{"compound": "NbO", "space_group": "Pm-3m", "method": "r²SCAN", "electronic DOS in a window of about ±0.2 eV centered on the Fermi energy [states/eV per atom]": 0.333, "Drude plasma energy ħω_p averaged over directions [eV]": 5.398, "directionally averaged resistivity–mean free path product [10⁻¹⁶ Ω m²]": 11.05}
{"compound": "Au3Pd", "space_group": "I4/mmm", "method": "HSE06", "electronic DOS in a window of about ±0.2 eV centered on the Fermi energy [states/eV per atom]": 0.253, "mean Fermi velocity ⟨v_F⟩ [10⁵ m/s]": 11.78}
{"compound": "Cu3Au-type Cu3Pd", "method": "HSE06", "electronic DOS in a window of about ±0.2 eV centered on the Fermi energy [states/eV per atom]": 0.243}
{"compound": "AsCuFSr", "space_group": "P4/nmm", "system": "shear strain of +2.25% between the [100] and [001] directions", "method": "r²SCAN", "electronic DOS in a window of about ±0.2 eV centered on the Fermi energy [states/eV per atom]": 0.357, "elastic strain energy [meV per atom]": 1.211, "shear stress component [GPa]": 0.949}
{"compound": "IrRh2", "space_group": "I4/mmm", "method": "MS2", "electronic DOS in a window of about ±0.2 eV centered on the Fermi energy [states/eV per atom]": 1.031, "mean Fermi velocity ⟨v_F⟩ [10⁵ m/s]": 5.833}
{"compound": "WNi4", "space_group": "I4/m", "method": "PBEsol", "electronic DOS in a window of about ±0.2 eV centered on the Fermi energy [states/eV per atom]": 0.927}
{"compound": "NiOZr3", "space_group": "Cmcm", "method": "r²SCAN", "electronic DOS in a window of about ±0.2 eV centered on the Fermi energy [states/eV per atom]": 0.658}
{"compound": "AsCuOPd", "space_group": "P4/nmm", "method": "PBEsol", "electronic DOS in a window of about ±0.2 eV centered on the Fermi energy [states/eV per atom]": 0.518, "G_VRH [GPa]": 15.89, "VRH Young's modulus [GPa]": 45.22, "C11 [GPa]": 160.0, "C12 [GPa]": 119.2, "C13 [GPa]": 66.63}
{"compound": "CuGaO6W2", "space_group": "R3", "system": "+1.6% biaxial strain parallel to (0001)", "method": "r²SCAN+SOC", "electronic DOS in a window of about ±0.2 eV centered on the Fermi energy [states/eV per atom]": 0.541, "elastic strain energy [meV per atom]": 4.910, "avg. in-plane stress (+ = tension) [GPa]": 4.419}
{"compound": "HfPd2In", "space_group": "Fm-3m", "method": "rVV10", "electronic DOS in a window of about ±0.2 eV centered on the Fermi energy [states/eV per atom]": 0.614, "mean Fermi velocity ⟨v_F⟩ [10⁵ m/s]": 4.517, "G_VRH [GPa]": 36.16, "VRH Young's modulus [GPa]": 99.99, "C11 [GPa]": 161.5, "C12 [GPa]": 132.3}
{"compound": "Au2CuTa", "space_group": "P4/mmm", "method": "r²SCAN+SOC", "electronic DOS in a window of about ±0.2 eV centered on the Fermi energy [states/eV per atom]": 0.479}
{"compound": "Mg2Pd3As", "space_group": "R-3m", "method": "HSE06", "electronic DOS in a window of about ±0.2 eV centered on the Fermi energy [states/eV per atom]": 0.337}
{"compound": "BaNi2Si2Y", "space_group": "P4mm", "method": "rev-vdW-DF2", "electronic DOS in a window of about ±0.2 eV centered on the Fermi energy [states/eV per atom]": 0.644}
{"compound": "Mo2V5", "space_group": "I4/mmm", "system": "at 10 GPa", "method": "r²SCAN", "electronic DOS in a window of about ±0.2 eV centered on the Fermi energy [states/eV per atom]": 1.113}
{"compound": "CuIr", "space_group": "P4/nmm", "method": "PBEsol", "electronic DOS in a window of about ±0.2 eV centered on the Fermi energy [states/eV per atom]": 0.716, "mean Fermi velocity ⟨v_F⟩ [10⁵ m/s]": 3.478, "G_VRH [GPa]": 116.9, "VRH Young's modulus [GPa]": 302.8, "C11 [GPa]": 441.4, "C12 [GPa]": 166.4}
{"compound": "NbPd4", "space_group": "I4/m", "system": "under biaxial strain of -1.5% in the (001) plane, other dimensions fixed", "method": "r²SCAN-L", "electronic DOS in a window of about ±0.2 eV centered on the Fermi energy [states/eV per atom]": 0.753, "elastic strain energy [meV per atom]": 9.109, "avg. in-plane stress (+ = tension) [GPa]": -6.466}
{"compound": "Al2RhZr", "space_group": "Cmcm", "method": "MS2", "electronic DOS in a window of about ±0.2 eV centered on the Fermi energy [states/eV per atom]": 0.583}
{"compound": "IrMo2", "space_group": "I4/mmm", "method": "r²SCAN+SOC", "electronic DOS in a window of about ±0.2 eV centered on the Fermi energy [states/eV per atom]": 0.492, "mean Fermi velocity ⟨v_F⟩ [10⁵ m/s]": 5.809, "Drude plasma energy ħω_p averaged over directions [eV]": 5.797, "ab-plane unscreened plasma frequency [eV]": 6.429, "c-axis Drude plasma frequency [eV]": 4.260, "directionally averaged resistivity–mean free path product [10⁻¹⁶ Ω m²]": 10.04}
{"compound": "Si4TaTi", "space_group": "F222", "method": "HSE06", "electronic DOS in a window of about ±0.2 eV centered on the Fermi energy [states/eV per atom]": 0.204}
{"compound": "ZrNi3Si2", "space_group": "P6/mmm", "method": "r²SCAN", "electronic DOS in a window of about ±0.2 eV centered on the Fermi energy [states/eV per atom]": 0.413, "spin polarisation of the electronic states near the Fermi level [%]": -6.57, "maximum site-projected spin moment [μB]": 0.412}
{"compound": "Au3BaSi", "space_group": "R3m", "method": "r²SCAN+SOC", "electronic DOS in a window of about ±0.2 eV centered on the Fermi energy [states/eV per atom]": 0.309}
{"compound": "Heusler HfCu2Al", "space_group": "Fm-3m", "method": "optB88-vdW", "electronic DOS in a window of about ±0.2 eV centered on the Fermi energy [states/eV per atom]": 0.304, "mean Fermi velocity ⟨v_F⟩ [10⁵ m/s]": 7.697}
{"compound": "CuO4Sn3", "space_group": "Amm2", "method": "LAK", "electronic DOS in a window of about ±0.2 eV centered on the Fermi energy [states/eV per atom]": 0.238}
{"compound": "SrCaPt2Ga", "space_group": "Imm2", "system": "-1.5% biaxial strain in the (010) plane, other dimensions held", "method": "HSE06", "electronic DOS in a window of about ±0.2 eV centered on the Fermi energy [states/eV per atom]": 0.281, "elastic strain energy [meV per atom]": 5.801, "avg. in-plane stress (+ = tension) [GPa]": -2.796}